First-principles data

An O atom (bonded to 2 In, 1 Ga and 1 Zn; 3.36 Å from the defect) at an O vacancy holding one H (charge -1; as H on metal; the missing O was bonded to 3 In and 1 Ga; nearest metals Ga at 2.0 Å, Ga at 2.2 Å, In at 2.3 Å, In at 2.3 Å and In at 2.9 Å) in a-InGaZnO4 was studied in LAK on r2SCAN geometries (remark: such values missed their lab check; a learned potential made the glass; metals trap two of the electrons, and in HSE06 such forms are almost never as stable as charge +1; includes a lasting rearrangement of the glass), where its nuclear quadrupole coupling constant C_Q of ¹⁷O equals 2.28 MHz.